Simulation summary

RuAl (110) surface, bare before adsorption, with 16.0 × 10¹⁴ O atoms/cm² adsorbed, 1.00 nm² surface cell
functional: r²SCAN+rVV10
remark: a rebuilt layer, which a real surface needn't reach; r2SCAN+rVV10's magnetism here may be an artefact
q_Al from Bader analysis before modification, averaged over surface Al that will bond to 3 added O: 1.72 e
Q_Bader (mean, after modification) of surface Al bonded to 3 added O: 2.35 e
avg. Al-Ru back bond length, surface before modification, intact bonds, surface Al with 3 added O: 2.571 Å
mean Al–Ru back-bond length after modification, intact back bonds of surface Al bonded to 3 added O: 2.815 Å

cleavage of the Ge–Ge bond in the Ge cluster model GeH₂(GeH₃)-GeH₃ by aqueous NH₂O⁻, adduct-free direct pathway, 1 M etchant, 3 added explicit waters
functional: ωB97M-V/SMD//B3LYP-D4
remark: this method missed its lab check; ωB97M-V's barriers for Ge and SiGe are far above those from measured etch rates
Δ‡G at 25 °C (greatest increase from the reactants or any preceding local minimum): 116.6 kJ/mol
log10 of the Eyring rate constant per bond (s⁻¹) at 25 °C and 1 M etchant: -7.6
base-10 logarithm of the second-order rate constant per bond in L/(mol·s) from the Eyring equation at 25 °C and infinite dilution: -7.6

arsenic-substituted Al₀.₆₇Sc₀.₃₃N in the wurtzite structure at an anion-site concentration of 2.08%, zero stress, one Al₃₂Sc₁₆N₄₇As special quasirandom structure (SQS)
functional: r²SCAN+rVV10
mean atomic charge of Al from Bader analysis: 2.49 e
mean atomic charge of Sc from Bader analysis: 1.88 e
mean atomic charge of N from Bader analysis: -2.29 e
mean atomic charge of As from Bader analysis: -2.14 e

H at an interstitial site in amorphous Ga-Zn oxide (Ga:Zn = 1:5 at. ratio), 150-atom supercell, sample 2, E_F at the CBM, referenced to ½H₂
functional: HISS
remark: a learned potential made the glass; not checked against measurements
min. E_f over sites (charge state +1): -0.63 eV
defect formation energy at the lowest-energy site (q = -1, only the hydride counted for q = -1): -0.59 eV
most-stable-site formation energy (charge -1, OH plus two adjacent trapped electrons): -0.23 eV

single gas-phase pair of neutral Br and Ta atoms, lowest-energy state found, separate α and β spatial orbitals
functional: scalar-relativistic CCSD(T)
remark: unlike r2SCAN's
excess of α over β electrons at an interatomic distance of 1.3 Å: 2
excess of α over β electrons at an interatomic distance of 1.4 Å: 2
excess of α over β electrons at an interatomic distance of 1.5 Å: 2
excess of α over β electrons at an interatomic distance of 1.6 Å: 2

one Mn atom on a free-standing h-BN sheet, one layer thick, with a 21.8° grain boundary built from 5-7 dislocation cores with N-N bonds, at the global minimum of the potential energy surface
functional: r²SCAN+rVV10
z coordinate relative to the sheet's mid-plane: -1.85 Å
Mn Bader charge: 1.23 e
Hirshfeld magnetic moment of Mn: 4.57 μB
M_tot: 5 μB
shortest Mn–N distance d_min: 1.89 Å

amorphous phase of InGaZnO₄ (3 K/ps quench), In atom (with a share of the trapped electrons; neighbours O at 2.17, 2.20 and 2.31 Å; nearest metal In at 3.01 Å; 1.66 Å from the defect) at an O vacancy (charge 0; the missing O was bonded to 3 In; nearest metals In at 1.7 Å, In at 2.1 Å, In at 2.4 Å, Ga at 2.9 Å and Ga at 3.5 Å)
functional: LAK ΔSCF on r²SCAN geometries
remark: not checked against measurements; a learned potential made the glass
ΔE_B(In 3d) with respect to the pristine-film In average: -0.13 eV

α-quartz SiO2(10-10) with 7.6 vicinal silanols per nm², etch step (*O)3Si(OH) + HF(g) + HF(g) → (*O)3SiF + HF(g) + H2O(g) (HF replacing OH, with a second HF as the proton's relay), 1.31 nm² surface cell
functional: HSE06-D3(BJ)//r²SCAN+rVV10
remark: not checked against measurements
E_coads (both molecules before reaction, negative when bound): -1.11 eV
ΔE_rxn with reactants and products at infinite separation: 0.06 eV
reaction energy ΔE_r (free reactants to adsorbed products, desorption excluded): -0.92 eV
E_des (both gaseous products together): 0.98 eV

isolated HfO₂(110) slab of 5 cation layers cleaved from the bulk polar orthorhombic Pmn21 phase, planes indexed using lattice constants 3.4, 5.1, 3.8 Å, after adsorption of 4 H₂O on each face of the 47 Å² cell
functional: r²SCAN+rVV10
remark: not checked against measurements
polar displacement ratio u_mid/u_bulk (mid-film component along u_bulk): 97 %
mid-film cation–anion polar displacement (in-plane magnitude): 0.305 Å
out-of-plane cation–anion polar displacement magnitude δ_⊥ at the film center: 0.000 Å

initially bare (1̄11)-oriented monoclinic ZrO₂ with 6.8 × 10¹⁴ S atoms/cm² incorporated in place of O, 1.33 nm² surface cell
functional: rev-vdW-DF2//r²SCAN+rVV10
ΔV_vac relative to the unmodified surface, referenced to the bulk-like potential in the slab interior: 1.38 eV

CoSi₂(111) (bare, Si-Co-Si termination), F atom (bonded to Ti; F-Ti 1.76 Å) of intact adsorbed TiF4, at a coverage of 0.91/nm²
functional: RPBE ΔSCF on r²SCAN+rVV10 geometries
remark: not checked against measurements
F 1s binding energy shift relative to F bonded to Ti in gas-phase TiF₄ (work function of the adsorbate-free surface added): -3.08 eV

amorphous phase of In-Ga-Zn-O with 2:2:1 cation stoichiometry, Zn atom (bonded to 4 O; 3.87 Å from the defect) at interstitial H (charge +1; as a hydroxyl; nearest metals Ga at 2.3 Å, Ga at 2.5 Å, Ga at 2.6 Å, In at 2.7 Å and In at 3.5 Å)
functional: r2SCAN meta-GGA
remark: such values missed their lab check; a learned potential made the glass; includes a lasting rearrangement of the glass
⁶⁷Zn C_Q: 26.8 MHz
EFG asymmetry parameter η: 0.18

zinc-blende GaP, Hᵢ center, charge 0, spin 1/2, about C3v symmetry, nucleus: Ga with 4 P at 2.37 to 2.63 Å, with the most spin
functional: r²SCAN on HSE06 geometries
remark: this charge is never the stable one; the isotropic part lacks core polarization; in a test radical the isotropic part was over 25% off the all-electron value
Fermi contact term for ⁶⁹Ga: 1342 MHz
⁶⁹Ga anisotropic hyperfine parameter b (A∥ = a + 2b): 65.4 MHz

interstitial H in amorphous In-Ga-Sn oxide (In:Ga:Sn = 4:1:1), 155-atom sample no. 1, Fermi level at the conduction band minimum, against ½H2
functional: DD-PBE0
remark: a learned potential made the glass; not checked against measurements
min. E_f over sites (charge state +1): -1.17 eV
defect formation energy at the lowest-energy site (q = -1, only the hydride counted for q = -1): 0.84 eV
most-stable-site formation energy (charge -1, OH plus two adjacent trapped electrons): -0.30 eV

SiO₂/Si(110), Si atom (bonded to 4 O at 1.58 to 1.74 Å; 2.3 Å from the defect's centre; 3.3 Å into the amorphous SiO2 from the interface) at interstitial H (charge +1; 4.3 Å into the amorphous SiO2 from the interface) in a stack
functional: r²SCAN ΔSCF on HSE06 geometries
remark: atoms' shifts narrowly missed their lab check; one small model of the interface; the frozen core made Si's shifts 12% too large in test molecules; includes this model's interface dipole
Si 2p core-level shift relative to the mean binding energy inside defect-free Si: 5.40 eV

amorphous In-Zn mixed oxide with a molar In-to-Zn ratio of 2:1, In atom (bonded to 4 O and 1 H; to 5 O without the defect; 1.96 Å from the defect) at interstitial H (charge -1; as H on metal; nearest metals Zn at 1.7 Å, In at 2.0 Å, Zn at 2.7 Å, In at 2.8 Å and In at 3.2 Å)
functional: LAK on r²SCAN geometries
remark: such values missed their lab check, which had only other elements; a learned potential made the glass; usually not the lowest form at this charge
¹¹⁵In quadrupolar coupling constant C_Q: -210 MHz

2H-WS2 in P63/mmc, interstitial As
functional: HSE06 hybrid DFT
remark: a lower state may be missing; a charge may not be stable; this method missed its lab check
highest stable defect charge state: 2 e

amorphous In-Ga-Zn oxide (In:Ga:Zn = 5:1:3), O atom (bonded to 2 In, 1 Ga and 1 Zn; 2.62 Å from the defect) at interstitial H (charge -1; as H on metal; nearest metals In at 1.8 Å, Zn at 1.9 Å, In at 2.3 Å, Ga at 2.5 Å and Zn at 3.4 Å)
functional: r2SCAN meta-GGA
remark: such values missed their lab check; a learned potential made the glass; usually not the lowest form at this charge
¹⁷O quadrupolar coupling constant C_Q: 3.51 MHz
EFG asymmetry parameter η: 0.12

the aqueous conversion of [In(C5H7O2)(OH)(H2O)3]⁺ (octahedral, singlet, ligand bound by 2 carbonyl O) to [In(C5H7O2)(OH)(H2O)2]⁺ (trigonal bipyramidal, singlet, ligand bound by 2 carbonyl O), balanced by liquid water; ligand, in any protonation state: acetylacetonate
functional: LC-ωPBE-D3(BJ)/SMD//B3LYP-D4 with no outer waters
remark: not checked against measurements
ΔG°(25 °C): 13.0 kJ/mol

clean Ru(0001) compared with amorphous HfO₂ with an OH density of 6.7 nm⁻², initial uptake of HfCl4 after the inhibitor benzaldehyde (100 Pa; a layer with a one-molecule gap in each cell wherever it stays), p_precursor = 10 Pa
functional: transition-state theory on r²SCAN+rVV10 (no better than guessing on published processes)
remark: this method missed its lab check on sticking probabilities; first steps on ideal surfaces, not a film's selectivity; one patch of a glass that a learned potential made; this approach missed its lab check on selectivity; uptake on HfO2 may be too high; uptake on Ru(0001) may be too high
log10 of the Ru(0001)/HfO₂ uptake rate ratio at 150 °C: 0.0
log10 of the Ru(0001)/HfO₂ uptake rate ratio at 250 °C: -0.7

amorphous SiO₂ with one added Ni atom, for q = +2, averaged over cells with only the lowest-energy site of each counted
functional: r2SCAN meta-GGA
remark: a learned potential made the glass
Ni Bader charge: 1.36 e
M_tot: 2 μB

Co at the Σ5 (210)[001] symmetric tilt grain boundary in fcc Cu, substituting for Cu, 1.17 solute atoms per nm²
functional: r²SCAN + Landauer transport
remark: this method missed its lab check on pure metals' clean boundaries; the solute hardly binds there; the solute's site lies off the boundary plane; the functionals differ widely on the added resistance; what a magnetic solute adds depends strongly on the functional; may not be converged
specific resistance of the spin-up channel: 0.286 fΩ m²
specific resistance for spin-down electrons: 0.360 fΩ m²

(100) surface of Si₀.₅Ge₀.₅ in the 2×1 reconstruction with one H at each end of every dimer, etch step (*Si)2SiF2 + HF(g) + H2O(g) → (*Si)SiF3 + *SiH + H2O(g) (HF breaking the Si-Si back bond, with H2O as the proton's relay; once the site has reacted with 1 HF), Si site with initial bond lengths Si–F 1.60 and 1.61 Å, Si–Si 2.34 and 2.35 Å, cleavage of the 2.35 Å bond, 1.22 nm² surface cell
functional: HSE06-D3(BJ)//r²SCAN+rVV10 with a CCSD(T) cluster correction
remark: not checked against measurements; one random arrangement of the alloy
E_coads (both molecules before reaction, negative when bound): -0.69 eV
ΔE_rxn with reactants and products at infinite separation: -1.27 eV
reaction energy ΔE_r (free reactants to adsorbed products, desorption excluded): -1.38 eV
energy required to desorb the volatile reaction product: 0.11 eV

Si3N4 on the polar faces of Al0.25Ga0.75N, N atom (bonded to 2 Al at 1.84 to 1.90 Å and 2 Ga at 1.95 to 2.00 Å; 1.8 Å from the defect's centre; 1.3 Å into the Al0.25Ga0.75N from the interface at the metal face (0001) of Al0.25Ga0.75N) at an Al dangling bond (backed by three N) (charge +1; 1.2 Å into the Al0.25Ga0.75N from the interface at the metal face (0001) of Al0.25Ga0.75N) in a stack
functional: r²SCAN ΔSCF on HSE06 geometries
remark: atoms' shifts narrowly missed their lab check; one small model of the interface
E_B(N 1s, with defect) − E_B(N 1s, same atom without defect): 0.68 eV

Lu5Au2Te2 in Cmce, r2SCAN structure, axes b < c < a
functional: HSE06 hybrid DFT
remark: without dispersion, so weakly bound layers or chains may lie too far apart
v_F (Fermi-surface average): 2.38 ×10⁵ m/s

bare tungsten(110), (cyclopentadienyl)tris(dimethylamido)hafnium adsorbed on a full inhibitor layer of (dimethylamino)trimethylsilane (bound by SiMe3(NMe2) → SiC5H14N* + ½ H2; 2.0 per nm²), less one molecule per cell,, 1.48 nm² supercell
functional: optB88-vdW//r²SCAN+rVV10
remark: not checked against measurements
E_ads of the molecule (negative = bound): -1.89 eV

gaseous GeBrI⁻, doublet, anion of: bromoiodogermylene
functional: ωB97X-D3(BJ)
interatomic distance d(Ge-Br): 2.461 Å
interatomic distance d(Ge-I): 2.658 Å
Br–Ge–I valence angle: 98 degrees

β-Si3N4 in P63/m, interstitial H next to interstitial H, charge -1, spin 1/2, about Cs symmetry, nucleus: Si with 4 N at 1.71 to 1.73 Å, 3.13 Å from the atom with the most spin, mean of 2 alike
functional: r²SCAN on HSE06 geometries
remark: this charge is never the stable one
net spin within the atom's Voronoi cell: 0.023 electrons

N on O's site in amorphous Ga2O3, at an O site originally bonded to Ga at 1.84 Å, Ga at 1.84 Å, Ga at 1.91 Å
functional: HSE06 hybrid DFT
remark: a learned potential made the glass; not checked against measurements, and a related check on crystals missed; a single hole may be bound too weakly; one site in one model; may include the glass's own relaxation
transition level ε(1+/0) measured down from the CBM: 2.40 eV
transition level ε(0/1−) measured down from the CBM: 1.57 eV
transition level ε(1+/0) measured from the VBM: 1.22 eV
transition level ε(0/1−) measured from the VBM: 2.05 eV

the aqueous cleavage of the Si-Si bond of Si(OSiH3)2(SiH3)-SiH3 (a cluster model of silicon under its native oxide) by HF2⁻, 3 further explicit waters, etchant at 1 mol/L, associative path
functional: ωB97M-V/SMD//B3LYP-D4
remark: this method missed its lab check; B3LYP-D4 and ωB97M-V disagree, so the saddle may be misplaced
Δ‡G at 25 °C (greatest increase from the reactants or any preceding local minimum): 56.6 kJ/mol
log10 of the Eyring rate constant per bond (s⁻¹) at 25 °C and 1 M etchant: 2.9
base-10 logarithm of the second-order rate constant per bond in L/(mol·s) from the Eyring equation at 25 °C and infinite dilution: 2.9

aqueous cleavage of the Si-O bond of SiH(SiH3)2-OH (a cluster model of silicon) by F⁻, 3 extra explicit H2O, [etchant] = 1 M, associative pathway
functional: DLPNO-CCSD(T)/CBS//B3LYP-D4 plus ωB97M-V/SMD solvation
remark: this method missed its lab check
G_rel of the reactant complex (RC) at 25 °C, with the infinitely separated reactants set to zero: 23.3 kJ/mol
relative Gibbs energy of TS1 (Si-F formation, 25 °C, separated reactants taken as zero): 51.4 kJ/mol
free energy of the adduct intermediate relative to the isolated reactants at 25 °C: 40.6 kJ/mol
Gibbs free energy of TS2 (Si–O bond cleavage with 2 H transfers) relative to the separated reactants at 25 °C: 92.8 kJ/mol
relative Gibbs energy of the post-reaction complex (25 °C, separated reactants as zero): 40.3 kJ/mol

silicon vacancy (V_Si) in the vicinity of the Si(001)-HfO₂ interface, 1.7 Å into the Si from interface 1, the upper (001) face of Si against HfO2, at a site bonded to 4 Si, Fermi level at the VBM of Si, against Si
functional: HSE06 hybrid DFT
remark: one site in one model; the carrier is trapped on other atoms nearby; not checked against measurements
E_f (q = -2): 5.32 eV